Calculated properties

[r²SCAN] Y2Ni3Cu [P63/mmc], neutral Y vacancy, 36-atom cell: mean outward displacement of first-shell atoms from the defect site = -0.071 angstrom, maximum atomic displacement in the host lattice = 0.686 angstrom
[r²SCAN] Pd7Au2 [P-31m], neutral Au-on-Pd antisite (Au_Pd) (next to 2 Au and 10 Pd), supercell size: 27 atoms: mean outward displacement of first-shell atoms from the defect site = 0.013 angstrom, maximum atomic displacement in the host lattice = 0.017 angstrom
[r²SCAN] MgTa3Fe8 [Cm], neutral Fe vacancy (site 2 of 4), 36-atom cell: mean outward displacement of first-shell atoms from the defect site = -0.095 angstrom, maximum atomic displacement in the host lattice = 0.126 angstrom
[r²SCAN] Sr2Rh3Pt [R-3m], neutral missing Rh atom (v_Rh), supercell size: 24 atoms: mean outward displacement of first-shell atoms from the defect site = 0.077 angstrom, maximum atomic displacement in the host lattice = 0.122 angstrom
[r²SCAN] Ta3MoC2 [P3m1], neutral missing C atom (v_C) (next to 3 Mo and 3 Ta), supercell size: 24 atoms: mean outward displacement of first-shell atoms from the defect site = 0.020 angstrom, maximum atomic displacement in the host lattice = 0.055 angstrom
[r²SCAN] Mg2Pb3S3Se2 [Cm], neutral Pb vacancy (site 1 of 3), 30-atom cell: mean outward displacement of first-shell atoms from the defect site = 0.082 angstrom, maximum atomic displacement in the host lattice = 0.183 angstrom
[r²SCAN] Sr3Al2MoO9 [P-3m1], neutral Sr vacancy (site 2 of 2), 45-atom cell: mean outward displacement of first-shell atoms from the defect site = 0.034 angstrom, maximum atomic displacement in the host lattice = 0.087 angstrom
[r²SCAN] Sr2Rh4BiSb3 [C222], neutral missing Sb atom (v_Sb) (5-fold site), supercell size: 30 atoms: mean outward displacement of first-shell atoms from the defect site = 0.232 angstrom, maximum atomic displacement in the host lattice = 0.263 angstrom
[r²SCAN] Ir2RhPt [P4/mmm], neutral Pt-on-Rh antisite, 32-atom cell: mean outward displacement of first-shell atoms from the defect site = 0.017 angstrom, maximum atomic displacement in the host lattice = 0.022 angstrom
[r²SCAN] Sc3Pt2Ag3 [P31m], neutral missing Ag atom (v_Ag), supercell size: 24 atoms: mean outward displacement of first-shell atoms from the defect site = 0.005 angstrom, maximum atomic displacement in the host lattice = 0.106 angstrom
[r²SCAN] Sc5N4 [R-3m], neutral missing N atom (v_N) (site 1 of 2), supercell size: 36 atoms: mean outward displacement of first-shell atoms from the defect site = 0.066 angstrom, maximum atomic displacement in the host lattice = 0.084 angstrom
[r²SCAN] Y3Ru2Al9 [Immm], neutral missing Al atom (v_Al) (8-fold site), supercell size: 28 atoms: mean outward displacement of first-shell atoms from the defect site = -0.131 angstrom, maximum atomic displacement in the host lattice = 0.372 angstrom
[r²SCAN] Ba3FeTa2O9 [P-3m1], neutral missing O atom (v_O) (next to 1 Fe and 1 Ta), supercell size: 30 atoms: mean outward displacement of first-shell atoms from the defect site = 0.015 angstrom, maximum atomic displacement in the host lattice = 0.091 angstrom
[r²SCAN] TiSn3S4Se4 [C2], neutral Se vacancy (site 1 of 2), 24-atom cell: mean outward displacement of first-shell atoms from the defect site = 0.175 angstrom, maximum atomic displacement in the host lattice = 0.409 angstrom
[GGA-PBEsol] Sc2VPt9 [P4/mmm], neutral missing Pt atom (Va_Pt) (site 2 of 4), supercell size: 24 atoms: mean outward displacement of first-shell atoms from the defect site = -0.030 angstrom, maximum atomic displacement in the host lattice = 0.106 angstrom
[r²SCAN] Ti5Zn2Ga5 [C2/m], neutral Zn vacancy, 36-atom cell: mean outward displacement of first-shell atoms from the defect site = -0.046 angstrom, maximum atomic displacement in the host lattice = 0.205 angstrom